Crystal, Space group, Theory, Remark, Excess enthalpy over a mechanical mixture of C2/m Hf3Se4Te2 and C2/m Sn3Se4Te2 [meV/atom]
Hf2SnSe4Te2, C2/m, optB88-vdW, doubtful: the cell and its end members may not have kept one structure, 58.48